Simulation summary

Q: What does HSE06 give for substitutional chlorine on the oxygen site (Cl_{O}) (site 1 of 2) in LiBC2O4F2 (Cmcm) (substitution level 1/16)?
A: The mean distance from the doped site to its nearest neighbour is 1.679 Å and the change in volume per atom is 21.23 %.

Q: What does r2SCAN give for substitutional gallium on the aluminum site (Ga_{Al}) in La3Al2 (P4/mbm) (12.5% Ga doping) (remark: doubtful: differences from other cells or methods may come from unequal k-meshes, smearings or other settings)?
A: The mean distance from the doped site to its nearest neighbour is 2.596 Å.

Task: estimate the r2SCAN result for substitutional hydrogen on the oxygen site (H_{O}) (2-fold site) in palmierite-type strontium orthovanadate (substitution level 1/16) (remark: doubtful: the cell's symmetry or starting geometry may have kept it from a lower structure).
Answer: mean distance from the doped site to its nearest neighbour 1.717 Å

Task: estimate the HSE06 result for substitutional arsenic on the nitrogen site (As_{N}) in RuCd2C6N6 (P-31m) (16.7% As doping).
Answer: mean distance from the doped site to its nearest neighbour 1.749 Å and change in volume per atom 26.35 %

Q: What does PBEsol give for substitutional molybdenum on the manganese site (Mo_{Mn}) (14-fold site) in ThMn12 (I4/mmm) (substitution level 1/24) (remark: doubtful: the cells may be in different spin or electronic states, so their differences needn't come from the stated change)?
A: The mean distance from the doped site to its nearest neighbour is 2.328 Å and the change in volume per atom is 1.813 %.

Q: What does HSE06 give for substitutional potassium on the mercury site (K_{Hg}) (site 2 of 2) in Hg2Mo2O7 (P-1) (substitution level 1/8)?
A: The mean distance from the doped site to its nearest neighbour is 2.707 Å and the change in volume per atom is 1.006 %.

Q: What does r2SCAN give for substitutional carbon on the oxygen site (C_{O}) (next to 1 Ta) in Ba4CaTa3O12 (Im-3m) (4.17% C doping)?
A: The mean distance from the doped site to its nearest neighbour is 1.902 Å and the change in volume per atom is 3.164 %.

Task: estimate the HSE06 result for substitutional chlorine on the oxygen site (Cl_{O}) (site 2 of 3) in Cs2LiMnO4 (Cmc2_1) (substitution level 1/16) (remark: doubtful: a label or description may not fit the structure that was computed).
Answer: mean distance from the doped site to its nearest neighbour 2.442 Å

Q: What does r2SCAN give for Br substituting for O in Cs4RuO4 (I4/m) (1 in 16) (remark: not the ground state)?
A: The mean distance from the doped site to its nearest neighbour is 3.362 Å and the change in volume per atom is 9.179 %.

Q: What does HSE06 give for Ga substituting for C in Cs2MgFeC6N6 (Fm-3m) (1 in 12)?
A: The mean distance from the doped site to its nearest neighbour is 1.747 Å and the change in volume per atom is 5.556 %.

Q: What does HSE06 give for substitutional hydrogen on the oxygen site (H_{O}) (site 2 of 3) in double perovskite calcium orthotellurate (substitution level 1/24) (remark: doubtful: a label or description may not fit the structure that was computed)?
A: The mean distance from the doped site to its nearest neighbour is 2.254 Å.

Task: estimate the PBEsol result for substitutional antimony on the molybdenum site (Sb_{Mo}) (5-fold site) in TlMo2O2Cl7 (P-1) (substitution level 1/8).
Answer: mean distance from the doped site to its nearest neighbour 1.804 Å and change in volume per atom 7.037 %

Task: estimate the r2SCAN result for Br substituting for O (3-fold site) in SnSiO4 (Cmmm) (1 in 16).
Answer: mean distance from the doped site to its nearest neighbour 2.286 Å and change in volume per atom 12.50 %

Q: What does r²SCAN+D3(BJ) give for substitutional beryllium on the nitrogen site (Be_{N}) in AgNCO (P2_1/m) (substitution level 1/12)?
A: The mean distance from the doped site to its nearest neighbour is 1.664 Å and the change in volume per atom is 2.406 %.